{"formula": "L12 LaPd3", "sg": "Pm-3m", "xc": "BEEF-vdW", "crystallographic density Dx [g/cm^3]": 9.75, "total DOS at the Fermi energy [per eV per atom]": 0.25}
{"formula": "(11-20)-oriented hexagonal Zr3Mo2Ga3B surface", "sg": "P63/mcm, No. 193", "xc": "DFT (r2SCAN)", "vacuum work function [eV]": 4.1}
{"formula": "rutile-type ruthenium oxide", "xc": "DFT-PBE", "magnetic moment per atom [Bohr magnetons per atom]": 0.0}
{"formula": "rhombohedral HfNF", "sg": "R-3m, No. 166", "xc": "DFT (r2SCAN)", "shear modulus [GPa]": 69, "Young's modulus E [GPa]": 186}